{"formula": "RuIrGeSi", "sg": "Cmmm", "xc": "DFT-r2SCAN", "calculated band gap [eV]": 0.0}
{"formula": "PtAgCu3", "sg": "R3m", "case": "in the unit cell of NiAgCu3", "xc": "DFT-HSE06", "calculated band gap [eV]": 0.0}
{"formula": "BeCd3Te4", "sg": "Pmm2", "xc": "DFT-HSE06", "calculated band gap [eV]": 1.9}
{"formula": "SbSBr", "sg": "P3m1", "measured": "SbSBr (Pnma): optical gap = 2.2 eV (approximate, light absorption)", "xc": "r²SCAN+D3(BJ)", "calculated band gap [eV]": 1.5}